a-InZnO (In:Zn = 1:2), H atom (neighbours Zn at 1.63 Å (which has 4 O), Zn at 1.71 Å (3 O); nearest O at 2.51 and 2.55 Å) at interstitial H (charge -1; as H on metal; nearest metals Zn at 1.6 Å, Zn at 1.7 Å, In at 2.8 Å, Zn at 2.8 Å and Zn at 3.3 Å) | LAK on r²SCAN geometries (remark: such values missed their lab check, which had only other elements; a learned potential made the glass; usually not the lowest form at this charge) | electric quadrupole coupling constant C_Q of the ²H nucleus: 0.046 MHz | EFG asymmetry parameter η: 0.80